According to r²SCAN, orthorhombic K1 O6 Sc1 Zr2 (#38) has an average electron effective mass of 1.63 mₑ.

At the optB88-vdW level, monoclinic Li2 O3 Ti1 (#15) shows an average electron effective mass of 1.04 mₑ.

At the PBEsol level, hexagonal Ca1 Li1 P1 (#189) (under biaxial strain of -1% in the (0001) plane) shows an average electron effective mass of 0.35 mₑ.

According to SCAN, rhombohedral ordered In₀.₂Al₀.₈P (#160) has an average electron effective mass of 0.34 mₑ.